We ran r2SCAN on Mg6Rh8ZnCd [Cmmm] (on the lattice of Mg6Pt8ZnCd) and found that its mean NN distance is 2.711 Å and its average of the 12 shortest interatomic distances from the Rh site is 2.813 Å.

When PbC2O4 [C2/c] (on the lattice of SnC2O4) is calculated with r2SCAN+rVV10, the mean NN distance is 1.427 Å and the average of the 4 shortest interatomic distances from the Pb site is 2.459 Å.

When RuO2 (ruthenium oxide) [C2/m] (+1% (001) biaxial strain, out-of-plane dimension fixed) is calculated with r2SCAN, the mean NN distance is 1.949 Å, the minimum first-shell coordination distance d_min of O is 1.927 Å and the maximum distance from O to its first-shell neighbors is 2.005 Å.

When HfCoGa2 [Cmcm] (+2% (100) biaxial strain, out-of-plane dimension fixed) is calculated with r2SCAN, the mean NN distance is 2.505 Å, the minimum first-shell coordination distance d_min of Co is 2.438 Å and the maximum distance from Co to its first-shell neighbors is 2.887 Å.